Simulation summary

(110) BaSrBiCl surface (P4/mmm), 9.9 Å thin film; GGA-PBEsol; mean distance to the nearest neighbour: 3.223 Å; distance between the film's outermost nuclei: 6.942 Å; shortest distance between two atoms: 3.115 Å